Ge (Fd-3m), B on Ge's site at the intrinsic stacking fault on (111), charge -1 / r2SCAN (VASP) (remark: not checked against measurements) / segregation energy at the site closest to the fault plane (negative = bound): 0.086 eV / ΔE_seg (most favorable site near the fault, negative = segregation favored): 0.018 eV
SeZn (F-43m, cubic), Co substituting for Zn at the (111) coherent twin boundary, rotational twin, charge state 0 / HSE06 on r2SCAN geometries (remark: not checked against measurements) / segregation energy at the site closest to the fault plane (negative = bound): 0.011 eV / ΔE_seg (most favorable site near the fault, negative = segregation favored): 0.000 eV
Pt (Fm-3m, cubic), In substituting for Pt at the (111) coherent twin boundary / RPBE on r2SCAN geometries (remark: not checked against measurements) / segregation energy at the site closest to the fault plane (negative = bound): -0.045 eV / ΔE_seg (most favorable site near the fault, negative = segregation favored): -0.066 eV
Si (P63/mmc, hexagonal), Tl_Si at the (0001) I3 (T2) stacking fault, defect charge of -1 / HSE06 on r2SCAN geometries (VASP) (remark: not checked against measurements) / segregation energy at the site closest to the fault plane (negative = bound): 0.015 eV
substitutional Ta at the Si site 0.6 Å below the Co/Si-terminated CoSi(100) surface / rev-vdW-DF2 (remark: this method missed its lab check on pure metals) / E_seg (vs. equivalent site 4.4 Å deep, negative when this site is preferred): -0.41 eV
InP (F-43m, cubic), In-site Sc at the (111) ISF, defect charge of 0 / PBEsol on rescaled r2SCAN geometries (VASP) (remark: not checked against measurements) / segregation energy at the site closest to the fault plane (negative = bound): -0.059 eV
Ir (Fm-3m, cubic), Co substituting for Ir at the (111) coherent twin boundary / r²SCAN (remark: not checked against measurements) / segregation energy at the site closest to the fault plane (negative = bound): -0.087 eV
AlAs (F-43m, cubic), nitrogen on an arsenic site at an antiphase domain boundary lying on (110), with an in-plane translation away from the ideal structure, q = 0 / r²SCAN (remark: not checked against measurements; the reference site may not be converged) / segregation energy at the site closest to the fault plane (negative = bound): 0.632 eV / ΔE_seg (most favorable site near the fault, negative = segregation favored): -0.328 eV
W (Im-3m, cubic), Mo_W at the unstable stacking fault along the 1/2[1-11] slip path on (110) / PBEsol on r2SCAN geometries (remark: not checked against measurements) / segregation energy at the site closest to the fault plane (negative = bound): -0.036 eV
Rh (Fm-3m, cubic), Au substituting for Rh at the (111) coherent twin boundary / r²SCAN (remark: not checked against measurements) / segregation energy at the site closest to the fault plane (negative = bound): -0.022 eV
MoSi2 (I4/mmm), Nb on Mo's site at the stacking fault on (110), with a shift of 1/4[1-11] / r²SCAN (remark: not checked against measurements) / segregation energy at the site closest to the fault plane (negative = bound): -0.005 eV / ΔE_seg (most favorable site near the fault, negative = segregation favored): -0.089 eV
SiC (F-43m), V on Si's site at the intrinsic stacking fault on (111), charge +1 / r2SCAN (VASP) (remark: not checked against measurements; uncertain by about 0.01 eV from the potential step across the fault) / dopant segregation energy at the site closest to the fault plane, taken from the side of the polar fault with the lower dopant energy, negative values meaning segregation is favored: 0.131 eV / dopant segregation energy at the most favorable site near the fault, taken from the side of the polar fault with the lower dopant energy, negative values meaning segregation is favored: 0.031 eV
AlRu (Pm-3m, cubic), chromium on an aluminum site at an antiphase domain boundary lying on (110), R = 1/2[1-11], after in-plane sliding away from the ideal structure / RPBE on r2SCAN geometries (remark: not checked against measurements; the guest's magnetic state differs between sites) / segregation energy at the site closest to the fault plane (negative = bound): -0.046 eV
Ru (P63/mmc), Mn on Ru's site at the I2 stacking fault on (0001) / PBEsol on r2SCAN geometries (remark: not checked against measurements; this method finds another magnetic state) / segregation energy at the site closest to the fault plane (negative = bound): -0.012 eV
GaN (P63mc, hexagonal), In replacing Ga at the I2 fault, (0001) plane,, defect charge of 0 / r²SCAN (remark: not checked against measurements) / segregation energy at the site closest to the fault plane (negative = bound): 0.008 eV / ΔE_seg (most favorable site near the fault, negative = segregation favored): -0.001 eV / Δγ per 1% of sites (dilute random solution estimate): 0.8 mJ/m²
Au (Fm-3m, cubic), hydrogen interstitial at an intrinsic-type stacking fault with (111) fault plane / RPBE on rescaled r2SCAN geometries (VASP) (remark: not checked against measurements) / E_seg at the most favorable fault site, negative for attraction to the fault: -0.028 eV